- BiSr4Cs2SbO10 (C2/m, No. 12): PBEsol electron effective mass m* 0.58 m_0
- MgSnPAs (I212121), In substituting for Mg, 1 in 10: LDA (remark: doubtful: it includes the strain energy of another functional's geometry) ΔE_sub 1.37 eV
- AgCu2Sn4 (R-3m), (10-11) surface, 7.4 Å film: HSE06 (remark: doubtful: it includes the strain energy of another functional's geometry) surface energy γ 0.57 J/m2
- Sn5BaTe6 (C2/m, No. 12), (010) surface, 20.4 Å thick film: HSE06 calculated energy gap 0.73 eV